DFT results

BeCdGe2P4 (space group No. 82) / PET-OMAD-S (machine-learned potential) / volume 19.6 Å³/atom
Na2LaScSeS3 (space group No. 6) / vdW-DF3-opt2 / volume 23.2 Å³/atom
CsCl-type RhIn (space group No. 221) / LDA (remark: doubtful: the average over energy may be far from the value at the Fermi level itself, and can even change the other way) / density of states within about 0.2 eV of the Fermi level 0.600 states/eV per atom
CdSiS3 (space group No. 148) / vdW-DF-C09 / elastic constant C13 44.45 GPa / elastic constant C33 121.8 GPa / elastic constant C44 10.38 GPa / Poisson's ratio (Hill average) 0.367
WPt2 (space group Immm), -2.25% uniaxial strain along [100] / BLYP / volume 16.1 Å³/atom
lanthanum manganese cobalt silicide (La2MnCoSi6) (space group No. 38), (001)-plane biaxial strain: -2.25% / r²SCAN / volume 16.6 Å³/atom
Hf-V-Ga compound HfV2Ga4 (space group No. 139) / SevenNet-l3i5 (machine-learned potential) / volume 15.5 Å³/atom
Pt-Pd-Zn compound PtPdZn (space group No. 107) / SCAN / density of states within about 0.2 eV of the Fermi level 0.362 states/eV per atom / mean Fermi velocity 8.539 10⁵ m/s
AgCuHgPbSe4 (space group No. 82) / BEEF-vdW / formation energy -0.16 eV/atom
Al3BN3P (space group No. 156), at the lattice parameters of Ga3BN3P / r2SCANh / computed band gap 2.09 eV
scandium nickel germanide (ScNi2Ge2) (space group No. 139), at the lattice parameters of ScNi2Si2 / LDA / density of states within about 0.2 eV of the Fermi level 0.689 states/eV per atom
vanadium gallium fluoride (VGaF6) (space group No. 148) / CHGNet 0.3.0 (machine-learned potential) / volume 12.9 Å³/atom